First-principles data

According to r2SCAN+rVV10, the ligand transfer F* + Si(CH3)3(NMe2) → NMe2* + SiF(CH3)3, which hands NMe2 to a top Hf atom (originally bonded to 6 F) on amorphous HfF4 (1.39 nm² cell) (remark: one site of one small amorphous model) has a length of the new N-Hf bond in the product of 1.98 Å.